Q: What does hybrid DFT (HSE06) give for B on Si's site next to Ge on Si's site in beta-Si3N4 (P63/m) (charge 0, spin 1/2, about Cs symmetry, nucleus: Si with 4 N at 1.70 to 1.81 Å, 1.81 Å from the atom with the most spin) (remark: the isotropic part lacks core polarization)?
A: The ²⁹Si A-tensor principal component of least magnitude is 25.1 MHz, the intermediate-magnitude principal value of the ²⁹Si hyperfine tensor is 25.4 MHz and the ²⁹Si HF tensor principal value Aii (largest in magnitude) is 26.2 MHz.

Task: estimate the hybrid DFT (HSE06) result for titanium in an interstitial position in c-Si (charge 0, spin 1, about C3v symmetry, nucleus: Si with 4 Si at 2.35 to 2.42 Å and 1 Ti at 2.75 Å, 2.75 Å from the atom with the most spin, mean of 3 alike) (remark: the ground state is unsure; the isotropic part lacks core polarization).
Answer: ²⁹Si A-tensor principal component of least magnitude 3.89 MHz, intermediate-magnitude principal value of the ²⁹Si hyperfine tensor 4.89 MHz and ²⁹Si HF tensor principal value Aii (largest in magnitude) -11.0 MHz